At the r2SCAN with semicore states level, an In atom (bonded to 6 O at 2.07 to 2.26 Å) in amorphous In-Ga-Zn oxide (In:Ga:Zn = 3:2:1) (defect-free, quenched sample 8) (remark: such values missed their lab check, which had only other elements; a learned potential made the glass) shows an indium-115 quadrupolar coupling C_Q of 161 MHz.